* GaNi2Gd (Pnma): r²SCAN formation energy -0.48 eV/atom